First-principles data

Formula	Space group	Functional	Thermal-conductivity-weighted median phonon mean free path Λ50 at 300 K (Boltzmann transport, r2SCAN with Hubbard U) [nm]	Four-phonon contribution to the total scattering rate of heat-carrying phonons at 300 K (BTE, r2SCAN+U) [%]
CaCoZrP₃O₁₂	R3c	r2SCAN+U	4.9	25.9